Relaxed structures from a DFT study of the gas-phase reaction CoCp2 + SiCl(OSiH3)3 → CoCpCl + Si(OSiH3)3(cyclo[CHCHCHCHCH]); second reactant: a molecular model of a chloride, surface modeled: silica

They can include metastable forms and fragments. Learned potentials proposed many of the starting structures.

The products' complex (10 C, 1 Cl, 1 Co, 19 H, 3 O and 4 Si atoms, doublet), relaxed in ωB97X-D3(BJ):
38
pbc="F F F"
Co 1.447 -0.647 1.091
C 2.577 0.913 0.057
H 3.435 0.988 0.725
C 1.293 1.363 0.336
H 0.988 1.898 1.235
C 0.548 1.515 -0.966
H 0.427 2.606 -1.12
C 1.527 1.005 -1.98
H 1.299 0.91 -3.042
C 2.69 0.669 -1.386
H 3.574 0.259 -1.876
C 0.969 -2.032 2.557
H 0.215 -2.799 2.389
C 2.371 -2.169 2.263
H 2.838 -3.046 1.816
C 2.996 -0.949 2.555
H 4.049 -0.711 2.41
C 1.976 -0.041 3.021
H 2.141 0.997 3.31
C 0.743 -0.738 3.096
H -0.216 -0.324 3.405
Si -1.181 -1.291 -3.335
H -2.025 -1.138 -4.55
H -1.534 -2.563 -2.668
H 0.241 -1.294 -3.749
O -1.516 0.007 -2.387
Si -1.23 0.922 -1.088
Cl 0.563 -1.755 -0.571
O -1.776 0.244 0.287
Si -2.567 -1.132 0.713
H -2.72 -2.057 -0.431
H -3.916 -0.736 1.199
H -1.859 -1.797 1.83
O -2.104 2.296 -1.281
Si -3.7 2.586 -1.023
H -4.168 3.582 -2.019
H -3.906 3.129 0.344
H -4.487 1.332 -1.168
